LiTaIrAl [F-43m] | PET-OMat-S (machine-learned potential) | shear modulus (Hill average): 98.23 GPa | Young's modulus (Hill average): 249.0 GPa | elastic constant C11: 262.7 GPa | elastic constant C12: 136.0 GPa | elastic constant C44: 131.9 GPa | Poisson's ratio (Hill average): 0.267
Sn4AsI3Br2 [C2/m] | DFT (PBEsol) | shear modulus (Hill average): 10.81 GPa | Young's modulus (Hill average): 27.11 GPa | highest zone-centre vibration of the computed cell: 156.0 cm⁻¹ | energy of mixing from Sn4AsI5 and Sn4AsBr5 in the C2/m structure: 1.158 meV/atom | Poisson's ratio (Hill average): 0.254 | longitudinal speed of sound in a polycrystal: 2.509 km/s